## TaHf2Se2Te4 in P3m1
HSE06 results
remark: doubtful: it includes the strain energy of another functional's geometry
formation energy from the elements: -0.96 eV per atom

## CeMg2Si2-type Pd2BaAs2
PET-MAD-S 1.6 (machine-learned potential) results
remark: without LO-TO splitting
highest optical phonon frequency at Γ: 208 cm⁻¹

## Ta2Hf2CN3 in P4mm, lattice fixed to that of Hf2Zr2CN3
HSE06 results
theoretical band gap: 0.00 eV

## Au2Ca2AsP in P3m1
PBEsol results
elastic stiffness coefficient c44: 28.57 GPa
Hill-averaged Poisson ratio: 0.280
vL (polycrystal): 3.944 km s⁻¹
shear sound speed (polycrystalline): 2.181 km s⁻¹
Debye temperature derived from elastic moduli: 262.1 K

## La2Ir in P-3m1
r2SCAN results
min. optical phonon freq. at Γ (imag. as negative): 74.85 cm⁻¹
ρph(300 K) in the ab plane: 32.04 μΩ·cm
ρph(300 K) along c: 31.93 μΩ·cm
EPC constant λ: 0.345
300 K electron mean free path: 6.769 nm

## GaHf2Sb3 in P-4m2, external pressure of 1.5 GPa
HSE06 results
DOS near EF (about ±0.2 eV): 0.283 states/eV per atom

## InSiTe3 in P-31m, (0001) plane strained biaxially by +1.6%
LDA results
remark: doubtful: the gap is so narrow that the bands may be crossed or inverted
theoretical minimum direct band gap: 0.578 eV

## Ga5InN6 in P3m1
r2SCAN results
remark: doubtful
average electronic part of the relative permittivity: 6.035
n∞ (orientational average): 2.457

## silicon carbide in P-6m2, +0.5% [11-20] uniaxial strain
vdW-DF3-opt1 results
strain energy: 0.461 meV per atom
axial stress under uniaxial loading (tensile positive): 2.294 GPa

## In5P4Sb in Cm
r²SCAN+D3(BJ) results
average volume per atom: 27.0 Å^3/atom

## Cd6TeS4Se in Cm
PBEsol results
formation energy from the elements: -0.58 eV per atom

## Sc2AsS in P63/mmc
HSE06 results
remark: doubtful: it includes the strain energy of another functional's geometry
formation energy from the elements: -1.81 eV per atom

## AuRhMg4 in P4/mmm
WC results
DOS near EF (about ±0.2 eV): 0.280 states/eV per atom

## GaCsPH in P3m1
r2SCAN results
average volume per atom: 23.1 Å^3/atom

## CdBaO2 in P3_121
r2SCAN results
min. optical phonon freq. at Γ (imag. as negative): 24.99 cm⁻¹
average electronic part of the relative permittivity: 4.090
n∞ (orientational average): 2.022
double refraction (ne − no): -0.006

## Sc2Sn2O7 in C2/m
r2SCAN results
theoretical band gap: 3.54 eV

## PdTiZr in P4/nmm
PBEsol results
in-plane ρ0 × λ (⊥ c): 11.10 10⁻¹⁶ Ω m²
ρλ along the c-axis: 15.96 10⁻¹⁶ Ω m²
Hill-averaged Poisson ratio: 0.350
vL (polycrystal): 5.152 km s⁻¹
shear sound speed (polycrystalline): 2.472 km s⁻¹
Debye temperature derived from elastic moduli: 318.9 K

## PbSnCu4Se6 in Cm
r2SCAN results
mean first-shell distance at the Se site: 2.483 angstrom

## BaFr2Cl4 in I4/mmm
BLYP+SOC results
remark: without LO-TO splitting
highest optical phonon frequency at Γ: 193 cm⁻¹

## In2Zn5S8 in I-4m2
PET-OMAD-S (machine-learned potential) results
bulk modulus: 56 GPa

## CaPtMnSi2 in I-4m2
r2SCAN results
remark: without LO-TO splitting
highest optical phonon frequency at Γ: 375 cm⁻¹

## ThLiNTe in R-3m
optPBE-vdW results
hole effective mass mh* harmonically averaged over directions: 0.625 m_0
G_Hill: 37.67 GPa
Young's modulus (Voigt–Reuss–Hill average): 94.93 GPa
elastic stiffness coefficient c11: 119.5 GPa
elastic stiffness coefficient c12: 50.74 GPa

## Bi2PdLa in P4/nmm
HSE06 results
average volume per atom: 27.3 Å^3/atom

## Nb2AsP in R3m
HSE12s results
DOS near EF (about ±0.2 eV): 0.687 states/eV per atom
average vF: 5.228 10⁵ m/s

## TiAlSi in P-62m
r2SCAN results
DOS near EF (about ±0.2 eV): 0.778 states/eV per atom

## CsCdP in P-6m2
PBEsol+D3(BJ) results
formation energy from the elements: -0.34 eV per atom

## Y2CS in R3m, (11-20) plane strained biaxially by -1.5%
PBEsol0 results
theoretical minimum direct band gap: 1.642 eV

## CuTi3 in Pm-3n
EAM (force field) results
min. optical phonon freq. at Γ (imag. as negative): 67.91 cm⁻¹

## AuTa in P4/mmm
BLYP results
average volume per atom: 18.6 Å^3/atom

## AuNaLi2O in P4/mmm
PBEsol results
theoretical minimum direct band gap: 1.198 eV

## VTa2 in P4/nmm
PET-OMat-S (machine-learned potential) results
min. optical phonon freq. at Γ (imag. as negative): 43.69 cm⁻¹

## SnSi3CGe3 in R3m
r2SCAN results
remark: without LO-TO splitting
highest optical phonon frequency at Γ: 729 cm⁻¹